Simulation summary

- amorphous SiO2 with 4.1 OH per nm², reaction (O)2SiH(NMe2)* + H2O → (O)2SiH(OH)* + HNMe2 (co-reactant's ligand exchange; following O-H* + SiH(NMe2)3 → O-SiH(NMe2)2* + HNMe2 and then O-H* + O-SiH(NMe2)2* → (O)2SiH(NMe2)* + HNMe2; the grafted Si is bonded to two O of the surface), 1.45 nm² cell: transition-state theory on HSE06-D3(BJ)//r²SCAN+rVV10 with a CCSD(T) cluster correction (remark: r2SCAN+rVV10 missed its lab check on barriers; one patch of a glass that a learned potential made) common logarithm of the reaction rate in s⁻¹ per open site under 1 Torr of reactant gas at 100 °C -3.3, common logarithm of the reaction rate in s⁻¹ per open site under 1 Torr of reactant gas at 200 °C -2.3, common logarithm of the reaction rate in s⁻¹ per open site under 1 Torr of reactant gas at 300 °C -1.7, common logarithm of the reaction rate in s⁻¹ per open site under 1 Torr of reactant gas at 400 °C -1.2, base-10 log of the elementary-step rate constant, in s⁻¹, from the adsorbed initial state at 100 °C 1.6, base-10 log of the elementary-step rate constant, in s⁻¹, from the adsorbed initial state at 200 °C 3.8
- Si(111)-H surface, reaction GeH3(g) + H* → GeH4(g) (abstraction by a radical) at a surface Si atom, cell cross-section 1.15 nm² parallel to the surface: transition-state theory on RPBE//r²SCAN+rVV10 (remark: r2SCAN+rVV10 missed its lab check on barriers; a barrierless path may exist) common logarithm of the barrier-crossing frequency per free site, in s⁻¹, from the gas at 1 Torr and 400 °C 2.9, common logarithm of the barrier-crossing frequency per free site, in s⁻¹, from the gas at 1 Torr and 600 °C 3.2, common logarithm of the barrier-crossing frequency per free site, in s⁻¹, from the gas at 1 Torr and 800 °C 3.5, common logarithm of the barrier-crossing frequency per free site, in s⁻¹, from the gas at 1 Torr and 1000 °C 3.6
- Ge(100)-(2×1), with one SH and one H on each dimer, and every SH on the same side of the row, etch step (*Ge)2(*GeH)Ge(SH) + H2O(g) → (*Ge)(*GeH)Ge(OH)(SH) + *GeH (H2O breaking the Ge-Ge back bond), at a site where one Ge atom starts bonded to S at 2.26, Ge at 2.45, Ge at 2.46, Ge at 2.50 Å, 1.28 nm² cell: transition-state theory on RPBE//r²SCAN+rVV10 (remark: r2SCAN+rVV10 missed its lab check on barriers) log10 of the gas-surface reaction rate per open site in s⁻¹ at 1 Torr and 25 °C, gas phase as the initial state -26.9, log10 of the gas-surface reaction rate per open site in s⁻¹ at 1 Torr and 250 °C, gas phase as the initial state -14.6, log10 of the gas-surface reaction rate per open site in s⁻¹ at 1 Torr and 600 °C, gas phase as the initial state -7.9
- (0001)-oriented beta-Si3N4 with surface concentrations of 6.0 NH2/nm2 and 6.0 NH/nm2, reaction N-SiMe(NMe2)2* + NH3 → N-SiMe(NH2)(NMe2)* + HNMe2 (co-reactant's ligand exchange; following N-H* + SiMe(NMe2)3 → N-SiMe(NMe2)2* + HNMe2; the grafted Si is bonded to one NH of the surface), calculated in a cell of 1.50 square nanometers: transition-state theory on HSE06-D3(BJ)//r²SCAN+rVV10 with a ωB97M-V cluster correction (remark: r2SCAN+rVV10 missed its lab check on barriers) common logarithm of the reaction rate in s⁻¹ per open site under 1 Torr of reactant gas at 100 °C -17.4, common logarithm of the reaction rate in s⁻¹ per open site under 1 Torr of reactant gas at 200 °C -13.4, common logarithm of the reaction rate in s⁻¹ per open site under 1 Torr of reactant gas at 300 °C -10.8, common logarithm of the reaction rate in s⁻¹ per open site under 1 Torr of reactant gas at 400 °C -8.9, base-10 log of the elementary-step rate constant, in s⁻¹, from the adsorbed initial state at 100 °C -12.3, base-10 log of the elementary-step rate constant, in s⁻¹, from the adsorbed initial state at 200 °C -7.4